DFT results

1. TS of the protolysis Ta(OH)₂I₃(g) + H₂O(g) → Ta(OH)₃I₂(g) + HI(g), elementary reaction 1 of 2 in the spin-singlet route: ωB97X-D3(BJ) H-I distance (bond that the reaction forms) 2.29 Å, H-I Mayer bond order (bond that the reaction forms) 0.24
2. amorphous indium-gallium oxide (1:2 In:Ga), O atom (bonded to 3 In and 1 Ga; 2.69 Å from the defect) at an O vacancy (charge 0; the missing O was bonded to 3 In and 1 Ga; nearest metals Ga at 1.8 Å, In at 2.0 Å, In at 2.0 Å, In at 2.8 Å and In at 3.6 Å): r2SCAN (remark: not checked against measurements; a learned potential made the glass; with the core hole its sign may differ) initial-state O 1s binding-energy shift (relative to its element's mean in the defect-free film) 0.22 eV, initial-state O 1s binding-energy shift (relative to the same atom without the defect) 0.10 eV
3. Al(CH₃)₂ adsorbed on the Cl-precovered (6.6 nm⁻²), Al/Co-terminated CoAl(110) surface, A = 0.91 nm²: rev-vdW-DF2 (remark: this method missed its lab check on clean surfaces) formation energy (against Al(s), CH4(g) and H2(g)) 0.01 eV
4. bare Al(111), C atom (in C8H13Pt; bonded to 3 C and Pt) of the adsorbed product of the step Pt(MeCp)Me3 → Pt(MeCp)Me2* + Me*, coverage 0.91 per nm²: RPBE ΔSCF on r²SCAN+rVV10 geometries (remark: its lab check passed, but had no case like this; the product may have lower forms; a charge-transfer final state, so the main line may lie higher) core-level C 1s binding energy (from the Fermi level, calibrated to one measured line) 284.98 eV
5. IrAl [No. 221], Ta_Ir at the (110) APB, displacement vector 1/2[11̄1], after lateral displacement from the ideal structure: r2SCAN (remark: not checked against measurements; the guest's magnetic state differs between sites) segregation energy (on the site nearest the fault plane, negative if bound) -1.062 eV
6. H/Si₀.₅Ge₀.₅(100)-(2×1) at a coverage of one H on each dimer atom, etch step (*Ge)2(*SiH)Ge• + F2(g) → (*Ge)2(*SiH)GeF + F(g) (the dangling bond taking F from F2), in-plane cell area of 1.22 nm²: rev-vdW-DF2//r²SCAN+rVV10 (remark: r2SCAN+rVV10 missed its lab check on barriers; no saddle was found; one random arrangement of the alloy; other bonds change too; semilocal DFT tends to lower or remove radicals' barriers) overall barrier (largest rise from any state to a later one, desorption included) 3.90 eV
7. one Sr adatom on free-standing monolayer h-BN with a tetravacancy (one N and its three neighbours removed) whose 6 rim atoms each hold one H, at the saddle point for penetration through the sheet: r²SCAN+rVV10 distance from the sheet's mid-plane 0.02 Å, Bader charge of Sr 0.67 e, Hirshfeld moment of Sr 0.03 μB, net spin moment 0.0 μB, shortest Sr-H distance 2.27 Å, shortest Sr-N distance 2.56 Å
8. Mg:ZrO₂, tetragonal P42/nmc, 3.12% cation-site substitution with 1.56% compensating and 1.56% additional uncompensated O-site vacancies, σ = 0, single SQS configuration, Zr₃₁MgO₆₂: r2SCAN (remark: the same calculation in r2SCAN+rVV10 missed its lab check) mean static permittivity (at fixed strain) 50.6, lowest principal static permittivity (at fixed strain) 19.6, middle principal static permittivity (at fixed strain) 65.6, highest principal static permittivity (at fixed strain) 66.6
9. NH₂/H-terminated Si(100)-(2×1) (one of each per dimer, all NH₂ on the same side of the dimer row), band of the Si-N stretch of NH bonded to Mo and Si (mixed with the Mo-N stretch of NH bonded to Mo and Si; the lower in wavenumber of 2 such; one mode per cell) at the reacting site after the step N-H* + MoO2Cl2 → N-MoO2Cl* + HCl, simulation cell of 1.2 nm²: rev-vdW-DF2 (remark: the product may have lower forms) harmonic wavenumber 574 cm-1
10. MoC [P-6m2], dissolved Pd, rich limits set by the pure elements or spontaneous vacancies, ignoring other compounds: PBEsol on r²SCAN geometries (remark: not checked against measurements) equilibrium activation energy of diffusion as an interstitial, from its most stable site (Mo-rich) 7.90 eV, equilibrium activation energy of diffusion as an interstitial, from its most stable site (C-rich) 8.35 eV
11. MgO, substitutional platinum impurity at the magnesium site, charge -1, spin 1/2, about D4h symmetry, nucleus: Mg with 6 O at 1.99 to 2.12 Å, 4.23 Å from the atom with the most spin, mean of 4 alike: DD-PBE0 on HSE06 geometries quadrupole coupling eQVzz/h of ²⁵Mg -4.81 MHz, net spin on the atom (in its Voronoi cell) 0.006 electrons
12. oxygen vacancy with added fluorine near the interface between HfO₂ and (001) silicon, 1.1 Å deep in a-HfO₂ from interface 1 (top (001) surface of Si): HSE06 (remark: one site in one model; a metastable level; includes a wider rearrangement of the stack; this method missed its lab check) transition level above valence band of Si (0/-1) 0.27 eV